Calculated properties

When MnNi4Si (space group C2/m) is calculated with DFT (r2SCAN), the mean atomic volume is 10.9 Å3/atom. When CaCuLuSSe2 (space group Cmcm) is calculated with hybrid DFT (HSE06), the theoretical electronic band gap is 1.93 eV. We ran DFT (r2SCAN) on Al2Zn3Zr3 (space group Cmcm) and found that its interband contribution to ε2 at 3 eV is 12 and its interband contribution to ε2 at 5 eV is 12. We ran r2SCAN+U on Ba2CuO6Pt (space group P-3m1) and found that its O 2p PDOS per atom integrated over occupied states is 5.0 and its mean energy of the filled oxygen 2p states measured from the Fermi level is -2.68 eV. We ran r2SCAN+U on CoMgO8P2Sr (space group P-1) and found that its magnetization M is 0.00 μB/atom. When O3TiV (space group R3c) is calculated with r2SCAN+U, the m*_DOS (electrons) is 10 m0, the conduction band effective density of states Nc at 300 K is 8.1e+20 per cm³, the gap to the next-higher conduction band in the same spin channel is 0.00 eV, the hole effective mass is 2.8 m0, the effective hole mass for density of states calculations is 3.3 m0 and the effective density of states at the valence band edge at 300 K is 1.5e+20 per cm³. When Ba2GeIn3 (space group Cm) is calculated with DFT (r2SCAN), the unscreened free-carrier plasma energy ħω_p is 2.52 eV, the unscreened plasma energy (minimum over polarisation directions) is 1.85 eV, the lowest-energy plasmon is 10.34 eV, the solar absorptance αs (opaque) is 49 %, the visible light transmittance of a 10 nm film is 22 % and the spectral width of the indefinite-permittivity range is 0.00 eV. When Ba2RuRhGa6 (space group Immm) is calculated with DFT (r2SCAN), the bare plasma frequency ωpl is 1.87 eV, the Fermi velocity vF (rms) is 2.62 ×10⁵ m/s, the resistivity–mean free path product (ρλ) is 42.3 ×10⁻¹⁶ Ω m², the min. plasma freq. is 1.70 eV, the maximum plasma frequency is 2.07 eV and the resistivity × MFP along the best axis is 36.7 ×10⁻¹⁶ Ω m². When AlNiRuV (space group F-43m) is calculated with r2SCAN with spin–orbit coupling, the V orbital magnetic moment (spin quantization axis along a) is -0.011 μB, the Ni orbital magnetic moment (spin quantization axis along a) is 0.032 μB and the Ru orbital magnetic moment (spin quantization axis along a) is -0.009 μB. We ran DFT (r2SCAN) on CuO3V (space group Im-3) and found that its modulus of the oxygen nuclear quadrupole coupling e²Qq/h is 1.61 MHz and its highest-frequency O NQR line is 0.470 MHz. When C14H14N6O (space group Cc) is calculated with r2SCAN+rVV10 shifted to the HSE06 gap, the photon energy hν at the 1 per micron onset of direct absorption is 5.84 eV, the theoretical onset energy in excess of the band gap Eg is 0.07 eV, the photon energy hν at the 10 per micron onset of direct absorption is 5.96 eV, the absorption coefficient at 589 nm from direct transitions is 0.00 per μm and the ideal PCE at 0.5 μm absorber thickness (direct transitions only) is 0.0 %. When BBrCl4La4 (space group C2/m) is calculated with r2SCAN+rVV10, the bare plasma frequency ωpl is 1.96 eV, the Fermi velocity vF (rms) is 3.11 ×10⁵ m/s, the resistivity–mean free path product (ρλ) is 43.3 ×10⁻¹⁶ Ω m², the min. plasma freq. is 0.74 eV, the maximum plasma frequency is 3.10 eV and the resistivity × MFP along the best axis is 18.2 ×10⁻¹⁶ Ω m². We ran DFT (r2SCAN) on Hf3Rh2Zr2 (space group C2/m) and found that its E_f is -0.51 eV atom⁻¹. When Cu2SbSc2 (space group P4/mbm) is calculated with DFT (r2SCAN), the Sb 5p PDOS per atom integrated over occupied states is 4.0 and the mean energy of the filled antimony 5p states measured from the Fermi level is -3.58 eV. We ran r2SCAN+rVV10 on Cl6Fr2LiTl (space group Fm-3m) and found that its nearest-neighbour bond length d(Li–Cl) is 2.60 Å, its nearest-neighbour bond length d(Tl–Cl) is 2.60 Å and its nearest-neighbour bond length d(Fr–Cl) is 3.68 Å. When C23H16S (space group P-1) is calculated with r2SCAN+rVV10, the electron effective mass m* is 5.60 m0.